Simulation summary

Compound; Symmetry; Case; Theory; Result
tetragonal BaCuSF (barium copper sulfur fluoride); P4/nmm, #129; free carriers (electrons); HSE06 + SOC; "300 K Seebeck coefficient when doped to 1e+18 carriers per cubic centimeter -429 μV/K; 300 K Seebeck coefficient when doped to 1e+19 carriers per cubic centimeter -236 μV/K; 300 K Seebeck coefficient when doped to 1e+20 carriers per cubic centimeter -81 μV/K"
orthorhombic Na₂AgSb; Cmcm, #63; free carriers (electrons); HSE06 + SOC; "300 K Seebeck coefficient when doped to 1e+18 carriers per cubic centimeter -459 μV/K; 300 K Seebeck coefficient when doped to 1e+19 carriers per cubic centimeter -271 μV/K; 300 K Seebeck coefficient when doped to 1e+20 carriers per cubic centimeter -109 μV/K; 300 K Seebeck coefficient when doped to 1e+21 carriers per cubic centimeter -28 μV/K"